Computed values

tetragonal Al$_{2}$InScN$_{4}$ in I$\bar{4}$, tetragonal was studied in PET-OMAD-S (machine-learned potential), where its isotropic shear modulus μ (Hill approximation) equals 65.48 GPa, its Hill-averaged Young's modulus equals 173.4 GPa, its elastic stiffness coefficient c$_{11}$ equals 222.5 GPa, its elastic stiffness coefficient c$_{12}$ equals 142.5 GPa, its elastic stiffness coefficient c$_{13}$ equals 136.8 GPa and its elastic stiffness coefficient c$_{33}$ equals 204.3 GPa.